Computed values

formula & space group & case & method & remark & top zone-centre optical mode [cm-1] \\
\hline
ordered TiPtSi$_{0.5}$Ge$_{0.5}$ & P-4m2, No. 115 & -3.6% axial strain along [100] at fixed cross-section & PET-OMAD-S (machine-learned potential) & without LO-TO splitting & 358 \\
Sn$_2$Cu$_3$Pd$_3$ & R3m, No. 160 & - & PET-OMat-S (machine-learned potential) & without LO-TO splitting & 195 \\